Compound; Symmetry; Theory; Volume [Å³/atom]
Hf7ZrFe2Ni2As4; Cm; r²SCAN; 17.2
ordered Cd0.4Hg0.4Zn0.2Se; Cm, No. 8; r²SCAN; 27.8